First-principles data

According to PBEsol, Mo<sub>2</sub>Ru<sub>2</sub>CoIrSi<sub>6</sub> [Fmm2, No. 42] (+1.2% shear strain between [010] and [001]) (remark: without LO-TO splitting) has a highest phonon wavenumber at q = 0 (without LO–TO splitting) of 378 cm⁻¹.
At the AM05 level, Sr<sub>3</sub>Ga<sub>2</sub>As<sub>4</sub> [C2/m, No. 12] (on the lattice of Sr3In2As4) shows a density of states N(E) averaged over approximately E<sub>F</sub> ± 0.2 eV of 0.070 states/eV per atom.
At the HSE06 level, ZnTl2Se4 [P-42m] shows an electron effective mass m* of 0.10 m_e.
According to HSE06+D3, beta-InSe [P63/mmc] (+0.5% uniaxial strain along [11-20]) has an average volume per atom of 30.3 Å³ per atom.
At the r2SCAN level, CaPd2AsP3 [Imm2] (+1.2% biaxial strain in the (001) plane) shows a maximum first-shell bond length around palladium of 2.795 angstrom and a (001) out-of-plane strain of -0.721 %.
At the SevenNet-0+D3(BJ) (machine-learned potential) level, BaBeSiO<sub>4</sub> [Cm, No. 8] shows a formation energy per atom of -3.03 eV atom⁻¹.
According to r2SCAN+rVV10, SnSb<sub>2</sub>S<sub>2</sub>Te<sub>2</sub> [R3m, No. 160] has a unit cell dimension a of 4.142 angstrom, a length of lattice vector c of 39.99 angstrom, a D<sub>calc</sub> of 5.715 g cm⁻³, an average nearest-neighbour interatomic distance of 2.876 angstrom, a shortest Sn–neighbor distance in the first coordination shell of 2.920 angstrom and a maximum first-shell bond length around tin of 3.227 angstrom.
According to r2SCAN, Mg3GeTe4 [I-42m] (remark: without LO-TO splitting) has a highest phonon wavenumber at q = 0 (without LO–TO splitting) of 256 cm⁻¹.
According to SCAN, InAl<sub>3</sub>P<sub>3</sub>As [Pmm2, No. 25] (remark: doubtful: it includes the strain energy of another functional's geometry) has a formation energy per atom of -0.60 eV atom⁻¹.
According to r2SCAN, Mg4Hg2Se4TeS [Cm] has a lowest optical phonon frequency at Γ (imaginary shown as negative) of 22.93 cm⁻¹.
At the LDA level, CuYGeS<sub>4</sub> [I-4, No. 82] shows an average volume per atom of 19.5 Å³ per atom.
According to HSE06, Sb<sub>2</sub>Ti<sub>4</sub>O<sub>11</sub> [C2/m, No. 12] has a formation energy per atom of -2.58 eV atom⁻¹.
At the HSE06 level, Nb<sub>5</sub>Ir [Cmmm, No. 65] (on the lattice of V5Ir) (remark: without LO-TO splitting) shows a highest phonon wavenumber at q = 0 (without LO–TO splitting) of 367 cm⁻¹.
According to r2SCAN, Y<sub>2</sub>InS [R-3m, No. 166] (remark: doubtful) has an average v<sub>F</sub> of 4.697 10⁵ m/s.
At the HSE06 level, GeSc2STe3 [R3m] (-0.5% biaxial strain in the (0001) plane) shows a density of states N(E) averaged over approximately E<sub>F</sub> ± 0.2 eV of 0.204 states/eV per atom.
At the PBEsol level, TiPS [Immm, No. 71] (remark: without LO-TO splitting) shows a highest phonon wavenumber at q = 0 (without LO–TO splitting) of 454 cm⁻¹.
At the HSE06 level, InGaBP<sub>3</sub> [P6<sub>3</sub>mc, No. 186] (-2% biaxial strain in the (0001) plane) shows a theoretical bandgap of 0.63 eV.
According to PBEsol, CaZrPd<sub>2</sub> [P4/mmm, No. 123] (remark: doubtful) has a density of states N(E) averaged over approximately E<sub>F</sub> ± 0.2 eV of 0.639 states/eV per atom and an average v<sub>F</sub> of 4.371 10⁵ m/s.
According to HSE06, BaRhAg<sub>2</sub> [R3m, No. 160] has a density of states N(E) averaged over approximately E<sub>F</sub> ± 0.2 eV of 0.355 states/eV per atom and an average v<sub>F</sub> of 7.749 10⁵ m/s.
According to GW (G0W0 from r2SCAN), CaPb2SnTe4 [P4/mmm] (on the lattice of SrPb2SnTe4) has a theoretical bandgap of 0.86 eV.
According to HISS, Ti<sub>3</sub>ReAu<sub>2</sub> [P4/mmm, No. 123] (remark: without LO-TO splitting) has a highest phonon wavenumber at q = 0 (without LO–TO splitting) of 338 cm⁻¹.
According to WC, LaZnAl [Imm2, No. 44] has a density of states N(E) averaged over approximately E<sub>F</sub> ± 0.2 eV of 0.546 states/eV per atom.
According to SCAN+rVV10, MnCr<sub>2</sub>Se<sub>4</sub> [P-1, No. 2] (-3% biaxial strain in the (001) plane, other dimensions held) has a max. atomic spin moment m<sub>s</sub> of 4.115 μ_B.
According to PBEsol, KTl<sub>2</sub>TaSe<sub>4</sub> [I-42m, No. 121] has a mean high-frequency relative permittivity of 6.928, a n<sub>avg</sub> (long-wavelength limit, mean over directions) of 2.632 and a birefringence (n<sub>e</sub> − n<sub>o</sub>) of -0.365.
According to r2SCAN, ordered Ga<sub>0.4</sub>Al<sub>0.6</sub>Sb [Cm, No. 8] has a theoretical bandgap of 1.11 eV.
According to r2SCAN, SnCdS2 [P-3m1] (on the lattice of SnHgS2) (remark: without LO-TO splitting) has a highest phonon wavenumber at q = 0 (without LO–TO splitting) of 336 cm⁻¹.
According to HSE06, CaCu2Sn2 [C2/m] (-0.5% uniaxial strain along [001]) has an average volume per atom of 21.4 Å³ per atom.
At the r2SCAN level, SrPdIn [P-6m2, No. 187] shows a product of resistivity and electron mean free path in the ab plane of 11.80 10⁻¹⁶ Ω m² and a ρ<sub>0</sub> × λ (∥ c) of 14.93 10⁻¹⁶ Ω m².
According to PET-OMAD-S (machine-learned potential), GaAl<sub>4</sub>As<sub>3</sub>Sb<sub>2</sub> [R3m, No. 160] has an average volume per atom of 25.2 Å³ per atom.
At the B1WC level, NbVO<sub>5</sub> [P4/nmm, No. 129] (at 6 GPa) shows a theoretical E<sub>g</sub>^dir of 3.075 eV.
According to MACE-MPA-0 (machine-learned potential), NaScTi<sub>2</sub>O<sub>6</sub> [R3, No. 146] has a bulk modulus K of 125 GPa.
At the rVV10 level, La<sub>2</sub>SeO<sub>5</sub> [Aem2, No. 39] shows a lowest optical phonon frequency at Γ (imaginary shown as negative) of -44.73 cm⁻¹.